DFT-HSE06 gives interstitial C near the SiO2/4H-SiC interfaces on both polar faces (0.9 Å into the amorphous SiO2 from interface 1, the Si face, (0001), of 4H-SiC against SiO2, bonded to 1 C + 1 O + 1 Si at charge +2, bonded to 1 C + 2 Si at charge -2) (remark: one site in one model; shallow levels aren't counted; the defect moves or rebonds away from this site) a favoured charge state with the Fermi energy at the 4H-SiC VBM of 2 e and a stable charge state at the CBM of 4H-SiC of -2 e.

DFT-HSE06 gives an interstitial H defect in the near-interface region of an Al2O3/4H-SiC(0001) stack (1.2 Å into the amorphous Al2O3 from interface 1, the Si face, (0001), of 4H-SiC against Al2O3, bonded to 1 O at charge +1, bonded to 2 Al at charge -1) (remark: one site in one model; shallow levels aren't counted; includes a wider rearrangement of the stack; its depth differs with its charge) a favoured charge state with the Fermi energy at the 4H-SiC VBM of 1 e and a stable charge state at the CBM of 4H-SiC of -1 e.